Calculated properties

1. MgHg2F6 (space group P42/mnm): r2SCAN + SOC energy separation of the spin-split valence bands 0.00 meV, α (VB spin splitting) 0.00 eV Å, conduction-band spin splitting 0.00 meV, conduction-band spin-splitting constant α 0.00 eV Å
2. CsBaInF6 (space group Imma): r2SCAN + SOC energy separation of the spin-split valence bands 0.00 meV, α (VB spin splitting) 0.00 eV Å, conduction-band spin splitting 0.00 meV, conduction-band spin-splitting constant α 0.00 eV Å
3. HgGeI2 (space group R3m): r2SCAN + SOC energy separation of the spin-split valence bands 0.00 meV, conduction-band spin splitting 0.00 meV
4. TaICl3 (space group Immm): r2SCAN + SOC energy separation of the spin-split valence bands 0.00 meV, α (VB spin splitting) 0.00 eV Å, conduction-band spin splitting 0.00 meV, conduction-band spin-splitting constant α 0.00 eV Å
5. FrHg3F7 (space group C2/m): r2SCAN + SOC energy separation of the spin-split valence bands 0.00 meV, α (VB spin splitting) 0.00 eV Å, conduction-band spin splitting 0.00 meV, conduction-band spin-splitting constant α 0.00 eV Å
6. CaSbO2At (space group Cmcm): r2SCAN + SOC energy separation of the spin-split valence bands 0.00 meV, α (VB spin splitting) 0.00 eV Å, conduction-band spin splitting 0.00 meV, conduction-band spin-splitting constant α 0.00 eV Å
7. KAs4O6(N3) (space group P6/mmm): r2SCAN + SOC energy separation of the spin-split valence bands 0.00 meV, α (VB spin splitting) 0.00 eV Å, conduction-band spin splitting 0.00 meV, conduction-band spin-splitting constant α 0.00 eV Å
8. C17H12Cl2N2O2Pb (space group P-1): r2SCAN + SOC energy separation of the spin-split valence bands 0.00 meV, α (VB spin splitting) 0.00 eV Å, conduction-band spin splitting 0.00 meV, conduction-band spin-splitting constant α 0.00 eV Å